First-principles data

WZn deposited on amorphous Al2O3 by r²SCAN with HSE06 band edges (remark: a learned potential made the glass; doubtful) → Schottky barrier height for holes 4.33 eV
BaSi6/6H-SiC(000-1) by r²SCAN with HSE06 band edges (remark: this method failed its lab check) → Schottky barrier height for electrons 1.12 eV, Schottky barrier height for holes 1.79 eV
film of Mo2C(101) [Pbcn] on RbHoO2(0001) [R-3m] by r²SCAN+rVV10 with HSE06 band edges (remark: this method failed a lab check: a barrier's change between two metals on one substrate; 4f levels left out) → Schottky barrier height for electrons 4.33 eV, Schottky barrier height for holes 0.74 eV
Fm-3m Al(110) on Ia-3 Gd2O3(110) by r²SCAN+rVV10 → smallest cross-interface atomic separation 1.81 Å, interface dipole potential step ΔV 2.81 eV
amorphous Y0.9Al0.1O1.5 in contact with Ge by r²SCAN with hybrid band edges (remark: a learned potential made the glass; this method failed its lab check) → conduction-band offset ΔE_c (insulator minus the semiconductor) 2.796 eV, valence-band offset ΔE_v (barrier for holes from the semiconductor into the insulator) 2.43 eV
P4/mmm MnPt(001) on F-43m CdS(110) by r²SCAN+rVV10 → smallest cross-interface atomic separation 2.41 Å, interface dipole potential step ΔV -0.06 eV
Ta2Ni(110) [I4/mcm] covered by NbO(110) [Pm-3m] by r²SCAN+rVV10 → work of separation W_sep 4.08 J m⁻², smallest cross-interface atomic separation 1.99 Å, contact potential -1.28 eV
Ir2P on BeTe(001) by r²SCAN with HSE06 band edges (remark: this method failed its lab check) → Schottky barrier height for electrons 1.85 eV, Schottky barrier height for holes 0.56 eV
Cmcm CaPtO3(110) on R-3m Sr3P2O8(01-12) by r²SCAN+rVV10 → work of separation W_sep 1.69 J m⁻², smallest cross-interface atomic separation 2.11 Å, interface dipole potential step ΔV 1.99 eV
TiPt8/Si(110) by r²SCAN with HSE06 band edges (remark: this method failed its lab check) → Schottky barrier height for electrons 0.62 eV, Schottky barrier height for holes 0.50 eV
RuAl2(101) [Fddd]/ZnSiN2(010) [Pna2_1] heterointerface by r²SCAN+rVV10 with HSE06 band edges → valence band offset E_v(film) − E_v(substrate) 2.91 eV, conduction band offset E_c(film) − E_c(substrate) -1.38 eV
Ca/InP(110) by r2SCAN → interface energy -3.16 J m⁻²
GaN(110) [F-43m] covered by Co2FeAl(110) [Fm-3m] by r²SCAN+rVV10 (remark: this method failed a lab check: work of separation) → work of separation W_sep 2.20 J m⁻²
β-(InxGa1−x)2O3 (x = 0.25)/β-AlxIn1−xGaO3 (x = 0.5) heterostructure on a (010) β-In0.5Ga1.5O3 substrate by a dielectric-dependent hybrid + spin-orbit coupling (remark: this method failed a lab check: barrier for holes) → valence band offset E_v(first layer) − E_v(second layer) -0.115 eV
film of TaB2(10-12) [P6/mmm] on Ba2ZrS4(001) [I4/mmm] by r²SCAN+rVV10 with HSE06 band edges (remark: this method failed a lab check: a barrier's change between two metals on one substrate) → Schottky barrier height for electrons -0.79 eV, Schottky barrier height for holes 2.15 eV
Pm-3m PdCu3(110) on Fm-3m NaI(110) by r²SCAN+rVV10 (remark: this method failed a lab check: work of separation) → work of separation W_sep 0.88 J m⁻²
junction between (0001)-oriented Er3Si5 and (111)-oriented Si by HSE06 (remark: an idealized interface; the same calculation in r2SCAN failed its lab check) → barrier height for electrons (Φ_B,n) 0.18 eV, p-type SBH 0.97 eV
crystalline W3HfN4 deposited on amorphous Al2O3, interfacial oxygen 7 nm⁻² by r2SCAN (remark: a learned potential made the glass; this method failed its lab check) → eWF 5.854 eV
I-4 ZnAl2Te4(100) on F-43m NbRuSb(100) by r²SCAN+rVV10 → work of separation W_sep 1.24 J m⁻², smallest cross-interface atomic separation 2.51 Å, interface dipole potential step ΔV 1.88 eV
crystalline PtTc deposited on amorphous Al2O3, interfacial oxygen 7 nm⁻² by r²SCAN with HSE06 band edges (remark: a learned potential made the glass; doubtful) → Schottky barrier height for holes 2.35 eV
Hf3Si2/GaP(001) by r²SCAN with HSE06 band edges (remark: this method failed a lab check: a barrier's change between two contacts on one III–V crystal; this method failed a lab check: a barrier's change between two nitrides or other such compounds on Si or Ge) → Schottky barrier height for electrons 1.19 eV, Schottky barrier height for holes 1.04 eV
LaSi/SiGe(110) by r2SCAN → interface energy 0.16 J m⁻²
film of NiSi2(111) [Fm-3m] on SrIn2O4(100) [Pnma] by r²SCAN+rVV10 with HSE06 band edges (remark: this method failed a lab check: a barrier's change between two metals on one substrate) → Schottky barrier height for electrons 0.04 eV, Schottky barrier height for holes 3.44 eV
NiO(100) [Fm-3m] covered by NdCd(100) [Pm-3m] by r²SCAN+rVV10 → smallest cross-interface atomic separation 2.31 Å, interface dipole potential step ΔV -0.83 eV